compound; space group; system; functional; result
ordered LiCl0.8Br0.2; Immm, No. 71; -1.2% equibiaxial strain in (010); DFT (PBEsol); "strain energy per atom 1.266 meV atom⁻¹; mean biaxial stress (tension positive) -0.885 GPa"
ordered TiSe1.5S0.5; -; nanosheet, ε_biax = +3% in plane; GFN1-xTB (tight binding); "strain energy per atom 10.89 meV atom⁻¹; mean normal membrane stress (tension positive) 1.704 N/m"
ordered In0.625Ga0.375; Pmmm, No. 47; +4.5% [001]/[010] shear strain; PET-MAD-S 1.6 (machine-learned potential); "strain energy per atom 0.873 meV atom⁻¹; shear stress τ 0.251 GPa"
berndtite (tin disulfide); P-3m1, No. 164; -2.4% equibiaxial strain in (0001); DFT-LDA; "strain energy per atom 12.82 meV atom⁻¹; mean biaxial stress (tension positive) -4.078 GPa"